First-principles data

Within r2SCAN+rVV10, In2Te5(I) (Cc) (remark: doubtful) is found to have a hole effective mass (harmonic mean over directions) of 0.374 m0.
BaSr2Tl3S3Cl3 (Cm) was studied in SCAN, where its hole effective mass (harmonic mean over directions) equals 0.919 m0.
Ca4P2HI (R-3m) was studied in DFT-PBEsol, where its hole effective mass (harmonic mean over directions) equals 0.866 m0, its polycrystalline shear modulus in the Voigt-Reuss-Hill approximation equals 19.87 GPa, its E_VRH equals 49.69 GPa, its elastic stiffness coefficient c11 equals 74.36 GPa and its elastic stiffness coefficient c12 equals 28.58 GPa.
Sr2SnO2Se2 (C2/m) was studied in r2SCAN+D3(BJ)-ATM, where its hole effective mass (harmonic mean over directions) equals 0.907 m0.
Y2SSe2 (Immm) was studied in DFT-r2SCAN, where its hole effective mass (harmonic mean over directions) equals 0.444 m0.
Rb2AsI5 (I4mm) was studied in DFT-r2SCAN, where its hole effective mass (harmonic mean over directions) equals 1.397 m0.
Ca2HfSnO6 (C2/m) was studied in DFT-r2SCAN (remark: doubtful), where its hole effective mass (harmonic mean over directions) equals 2.252 m0.
Rb3HCl2 (P-3m1) was studied in DFT-PBEsol (remark: doubtful), where its hole effective mass (harmonic mean over directions) equals 7.128 m0.
Within MS-PBEl, SnPtS4 (P3m1) (1 + 1 superlattice) is found to have a hole effective mass (harmonic mean over directions) of 1.139 m0.
ScInN2 (P3m1) was studied in DFT (LDA) (remark: doubtful), where its hole effective mass (harmonic mean over directions) equals 0.698 m0.
Y3O4Br (P4/mmm) was studied in rMS-RPBEl, where its hole effective mass (harmonic mean over directions) equals 1.167 m0.
Within DFT-r2SCAN, Na5H3F2 (C2/m) is found to have a hole effective mass (harmonic mean over directions) of 1.735 m0.
B4N3P (Pm) was studied in TASK, where its hole effective mass (harmonic mean over directions) equals 0.272 m0.
InGa4Sb5 (Imm2) was studied in DFT-r2SCAN (remark: doubtful: the gap is so narrow that the bands may be inverted), where its hole effective mass (harmonic mean over directions) equals 0.045 m0.
Pb5S4Se (R-3m) was studied in N12 (remark: doubtful), where its hole effective mass (harmonic mean over directions) equals 0.149 m0.
Within DFT-r2SCAN, CsKPdI2Cl2 (P2/m) is found to have a hole effective mass (harmonic mean over directions) of 1.473 m0 and a maximum phonon frequency at Γ (simulation cell) of 308.7 cm^-1.
Within DFT-PBEsol, Cd2Zn2S3Se (R3m) is found to have a hole effective mass (harmonic mean over directions) of 0.289 m0, a polycrystalline shear modulus in the Voigt-Reuss-Hill approximation of 22.70 GPa, an E_VRH of 61.02 GPa, an elastic stiffness coefficient c11 of 99.35 GPa and an elastic stiffness coefficient c12 of 47.61 GPa.
InSnF5 (Immm) was studied in vdW-DF (remark: doubtful), where its hole effective mass (harmonic mean over directions) equals 2.381 m0.
Sr2In2Al2Te5Se3 (P1) was studied in DFT-PBEsol, where its hole effective mass (harmonic mean over directions) equals 0.638 m0, its polycrystalline shear modulus in the Voigt-Reuss-Hill approximation equals 14.96 GPa, its E_VRH equals 37.80 GPa, its maximum phonon frequency at Γ (simulation cell) equals 348.0 cm^-1, its enthalpy of mixing ΔH_mix from the P4/nbm end members SrInAlTe4 and SrInAlSe4 equals 14.69 meV per atom and its Poisson's ratio (Voigt–Reuss–Hill average) equals 0.263.
Within MS1, Sc3VO4Cl4 (Fmm2) (remark: doubtful) is found to have a hole effective mass (harmonic mean over directions) of 7.961 m0.
AgCo2BO4 (I-42m) was studied in rVV10 (remark: not the ground state), where its hole effective mass (harmonic mean over directions) equals 1.738 m0 and its maximum site-projected spin moment equals 2.496 Bohr magnetons.
Within r2SCAN+D3(BJ)-ATM, NaB2NbO6 (R-3) (remark: doubtful) is found to have a hole effective mass (harmonic mean over directions) of 1.903 m0.
Within PBEsol+SOC, Cu3AuI4 (P-43m) is found to have a hole effective mass (harmonic mean over directions) of 0.191 m0.
Within GLLB-SC, MgHgZn2Te4 (Cm) is found to have a hole effective mass (harmonic mean over directions) of 0.222 m0.
Within DFT-r2SCAN, Cd5SnS5Te (P3m1) (remark: doubtful: the gap is so narrow that the bands may be inverted) is found to have a hole effective mass (harmonic mean over directions) of 0.610 m0.
SrCaTi2SnO8 (Cm) was studied in DFT-PBEsol (remark: doubtful), where its hole effective mass (harmonic mean over directions) equals 2.658 m0.
Within DFT-r2SCAN, Pb7Se5Te2 (R-3m) is found to have a hole effective mass (harmonic mean over directions) of 0.165 m0.
Hf2Sn2PtS10 (P-3m1) was studied in DFT-PBEsol, where its hole effective mass (harmonic mean over directions) equals 1.552 m0.
Ca6ZrS8 (Fm-3m) was studied in SCAN, where its hole effective mass (harmonic mean over directions) equals 0.677 m0.
Within DFT-r2SCAN, BeCd4S2Se3 (R3m) is found to have a hole effective mass (harmonic mean over directions) of 0.365 m0.
InSiCN (P3m1) was studied in rMGGAC, where its hole effective mass (harmonic mean over directions) equals 0.575 m0.
Within TASK, Sr2MgS3 (P-3m1) is found to have a hole effective mass (harmonic mean over directions) of 0.649 m0.